Calculated properties

- TlCdScF6 (Imma): r2SCAN Tl-site V$_{zz}$ -17.0 ×10²¹ V/m², EFG asymmetry parameter η at the Tl site 0.08, Cd-site V$_{zz}$ 6.31 ×10²¹ V/m², EFG asymmetry parameter η at the Cd site 0.81, Sc-site V$_{zz}$ 1.65 ×10²¹ V/m², EFG asymmetry parameter η at the Sc site 0.85
- K2PbI4 (Cmmm): r2SCAN+rVV10 c-axis hole mass m$_h$,c 1.3 m_e, m$_h$* (∥ b) 3.7 m_e, m*$_h$,a 5.7 m_e
- C$_2$H$_2$ClN$_3$ (Pca2$_1$): r2SCAN+rVV10 B/G 1.79, longitudinal acoustic velocity 3.96 km/s, v$_t$ 2.24 km/s, Debye velocity 2.49 km/s, Debye characteristic temperature 327 K, minimum lattice thermal conductivity 0.91 W/mK
- Fe$_2$Pt$_9$Sc (P4/mmm): r2SCAN relative change in magnetic moment per unit volumetric strain, (dM/M)/(dV/V) 0.39, bulk modulus under hydrostatic loading 238 GPa